[r²SCAN+D4] CsMgN3O6 (R3, no. 146) (remark: doubtful): mean electron mass = 3.99 m_e
[PBEsol] As3La6P (Cm, no. 8), ε = +1.5% along [100], all other strain components zero (remark: without LO-TO splitting): top optical phonon = 250 cm-1
[vdW-DF-cx] GePd3Sr2 (R-3m, no. 166) (remark: doubtful: it includes the strain energy of another functional's geometry): energy of formation = -0.70 eV/atom
[rev-vdW-DF2] As4Ca4CdZn (Cm, no. 8) (remark: doubtful: it includes the strain energy of another functional's geometry): energy of formation = -0.97 eV/atom